We ran HSE06 ΔSCF on r²SCAN+rVV10 geometries on a Cl atom (bonded to Al; accepting 2 H bonds from O) of intact adsorbed [AlMe2Cl]2 on α-cristobalite SiO2(101) with 4.9 single silanols per nm² (coverage 0.61 per nm²) (remark: not checked against measurements; partly dissociated, with a bond stretched by over 18%) and found that its core-level Cl 2p3/2 binding-energy shift (relative to Cl bonded to 2 Al in gaseous [AlMe2Cl]2) is -1.34 eV.
When a Cl atom (bonded to Si) of intact adsorbed SiHCl3 on TiO2(001) (anatase, hydroxylated, terminal OH at 4.7 nm⁻²) (surface coverage 0.78 nm⁻²) is calculated with PBEsol ΔSCF on r²SCAN+rVV10 geometries (remark: not checked against measurements; the real surface's full reconstruction is left out), the Cl 2p3/2 binding energy minus that of Cl bonded to Si in gaseous SiHCl3 is -1.52 eV.
We ran r²SCAN ΔSCF on r²SCAN+rVV10 geometries on a Cl atom (bonded to Ti of the surface; one of 2 alike) of reacted SnCl4 (split into Cl2Sn (on Si and Ti) and 2 × Cl (on Ti)) on clean C54 TiSi2(001) surface (surface coverage 0.64 nm⁻²) (remark: not checked against measurements; the thin slab distorts; the surface is metastable, as it has a lower form; other products may be lower) and found that its Cl 2p3/2 BE shift (after adding the work function of the surface without adsorbates, reference: Cl attached to Sn in SnCl4 vapor) is -4.55 eV, its Cl 2p3/2 BE shift, initial-state part (adsorbate-free surface WF added, reference: Cl bonded to Sn in gas-phase SnCl4) is -2.06 eV and its Cl 2p3/2 BE shift due to final-state effects, referenced to Cl bound to Sn in SnCl4 vapor (WF of the adsorbate-free surface added to the BE) is -2.49 eV.
We ran RPBE ΔSCF on r²SCAN+rVV10 geometries on a Cl atom (bonded to Mo, and to Ir of the surface; Cl-Mo 2.64 Å, Cl-surface Ir 2.43 Å) of intact adsorbed MoOCl4 on Ir(111), with a quarter layer of O in fcc hollows (2×2) (coverage 0.98 per nm²) (remark: not checked against measurements; at best metastable, as a reacted form is lower) and found that its Cl 2p3/2 BE shift (after adding the work function of the surface without adsorbates, reference: Cl attached to Mo in MoOCl4 vapor) is -2.31 eV.
When a Cl atom (bonded to 2 La of the surface) of reacted SiHCl3 (split into Cl2HSi (on La and O) and Cl (on La)) on pristine (0001) facet of hexagonal-phase La2O3 (surface coverage 0.83 nm⁻²) is calculated with PBEsol ΔSCF on r²SCAN+rVV10 geometries (remark: not checked against measurements; other products may be lower; a little less sure, as it converged slowly), the Cl 2p3/2 binding energy minus that of Cl bonded to Si in gaseous SiHCl3 is -4.15 eV.
When a Cl atom (bonded to 2 Ga of the surface) of reacted Cl2 (split into Cl (on O) and Cl (on Ga)) on pristine (010) facet of β-phase Ga2O3 (surface coverage 0.73 nm⁻²) is calculated with HSE06 ΔSCF on r²SCAN+rVV10 geometries (remark: not checked against measurements; the surface is metastable, as it has a lower form; other products may be lower), the Cl 2p3/2 BE shift (reference: Cl attached to Cl in Cl2 vapor) is -2.35 eV.
When a Cl atom (bonded to Hf of the surface) of the adsorbed product of the step TiCl3* → TiCl2* + Cl* (earlier: TiCl4 dissociates at its bond to Cl) on bare m-HfO2(-111) surface (surface coverage 0.76 nm⁻²) is calculated with PBEsol ΔSCF on r²SCAN+rVV10 geometries (remark: not checked against measurements; the product may have lower forms), the Cl 2p3/2 binding energy minus that of Cl bonded to Ti in gaseous TiCl4 is -2.62 eV.
We ran r²SCAN ΔSCF on r²SCAN+rVV10 geometries on a Cl atom (in ClH2Si; bonded to Si; accepting an H bond from O) of reacted SiH2Cl2 (split into ClH2Si (on O) and Cl (on Ta)) on amorphous Ta2O5 surface with OH at an areal density of 4.7 nm⁻² (surface coverage 0.79 nm⁻²) (remark: not checked against measurements; one small patch, and a learned potential made the glass; the surface is metastable, as it has a lower form; other products may be lower) and found that its Cl 2p3/2 binding energy minus that of Cl bonded to Si in gaseous SiH2Cl2 is -1.74 eV, its initial-state contribution to the Cl 2p3/2 core-level shift relative to Cl bonded to Si in gas-phase SiH2Cl2 is -0.54 eV and its core-hole screening part of the Cl 2p3/2 CLS relative to Cl bonded to Si in an isolated SiH2Cl2 molecule is -1.20 eV.
We ran RPBE ΔSCF on r²SCAN+rVV10 geometries on a Cl atom (bonded to Al of the surface) of the adsorbed product of the step AlCl3 → AlCl2* + Cl* on bare Al(111) (coverage 0.91 per nm²) (remark: not checked against measurements; the product may have lower forms) and found that its Cl 2p3/2 BE shift (after adding the work function of the surface without adsorbates, reference: Cl attached to Al in AlCl3 vapor) is -4.29 eV.
We ran r²SCAN ΔSCF on r²SCAN+rVV10 geometries on a Cl atom (bonded to Ta; Cl-Ta 2.30 Å; one of 4 alike) of intact adsorbed TaCl5 on β-Si3N4(0001) with 6.0 F and 6.0 NH per nm² (surface coverage 0.67 nm⁻²) (remark: not checked against measurements) and found that its Cl 2p3/2 chemical shift referenced to gas-phase TaCl5, mean of 5 Cl bonded to Ta is -1.39 eV, its ΔBE_i(Cl 2p3/2) vs. gas-phase TaCl5 (Cl bonded to Ta), mean over 5 such atoms is -0.50 eV and its ΔEFS(Cl 2p3/2) relative to the mean over 5 Cl atoms bonded to Ta in gaseous TaCl5 is -0.89 eV.
We ran RPBE ΔSCF on r²SCAN+rVV10 geometries on a Cl atom (bonded to Ti of the surface) of the adsorbed product of the step TiCl4 → TiCl3* + Cl* on pristine TiN (100) facet (surface coverage 0.86 nm⁻²) (remark: not checked against measurements; not fully relaxed in its magnetic state; the product may have lower forms) and found that its Cl 2p3/2 BE shift (after adding the work function of the surface without adsorbates, reference: Cl attached to Ti in TiCl4 vapor) is -5.27 eV.
We ran HSE06 ΔSCF on r²SCAN+rVV10 geometries on a Cl atom (in Cl2Zr; bonded to Zr; one of 2 alike) of the adsorbed product of the step O-H* + O-ZrCl3* → (O)2ZrCl2* + HCl (earlier: ZrCl4 binds at O-H and loses Cl as HCl) on hydroxylated α-Al2O3(0001) slab carrying 15.3 bridging OH groups per square nanometer of surface (surface coverage 0.73 nm⁻²) (remark: not checked against measurements; the product may have lower forms) and found that its Cl 2p3/2 binding energy minus that of Cl bonded to Zr in gaseous ZrCl4 is -3.43 eV.
We ran PBEsol ΔSCF on r²SCAN+rVV10 geometries on a Cl atom (bonded to 2 Zn of the surface) of reacted SiH2Cl2 (split into ClFH2Si (with F from the slab, with no bond to the surface) and Cl (on Zn)) on fluorinated hexagonal (wurtzite) ZnO(10-10) with a surface F density of 11.9 nm⁻² (surface coverage 0.75 nm⁻²) (remark: not checked against measurements; the surface is metastable, as it has a lower form; other products may be lower) and found that its Cl 2p3/2 binding energy minus that of Cl bonded to Si in gaseous SiH2Cl2 is -1.12 eV.
When a Cl atom (in ClFH; bonded to H and F) of reacted ClF3 (split into ClF (on H) and 2 × F (on Ge)) on Ge(100)-(2×1), with one H on each dimer atom (coverage 0.78 per nm²) is calculated with r²SCAN ΔSCF on r²SCAN+rVV10 geometries (remark: not checked against measurements; other products may be lower; less sure, as electrons probably drifted into a level that the hole pulls down), the EB(Cl 2p3/2) − EB(Cl 2p3/2 of Cl bonded to 3 F in gas-phase ClF3) is -9.00 eV and the electronic relaxation part of the chlorine 2p3/2 XPS shift, referenced to Cl attached to 3 F in ClF3 vapour is -3.48 eV.
We ran r²SCAN ΔSCF on r²SCAN+rVV10 geometries on a Cl atom (bonded to Hf, and to Cu of the surface; one of 4 alike) of intact adsorbed HfCl4 on adsorbate-free Cu (100) facet (surface coverage 0.99 nm⁻²) (remark: not checked against measurements) and found that its Cl 2p3/2 BE shift (after adding the work function of the surface without adsorbates, reference: Cl attached to Hf in HfCl4 vapor) is -2.80 eV, its Cl 2p3/2 BE shift, initial-state part (adsorbate-free surface WF added, reference: Cl bonded to Hf in gas-phase HfCl4) is -0.34 eV and its Cl 2p3/2 BE shift due to final-state effects, referenced to Cl bound to Hf in HfCl4 vapor (WF of the adsorbate-free surface added to the BE) is -2.46 eV.
When a Cl atom (bonded to 3 Co of the surface) of reacted WOCl4 (split into Cl3OW (on Co) and Cl (on Co)) on adsorbate-free Co (0001) facet (surface coverage 1.19 nm⁻²) is calculated with PBEsol ΔSCF on r²SCAN+rVV10 geometries (remark: not checked against measurements; other products may be lower), the Cl 2p3/2 BE shift (after adding the work function of the surface without adsorbates, reference: Cl attached to W in WOCl4 vapor) is -2.23 eV.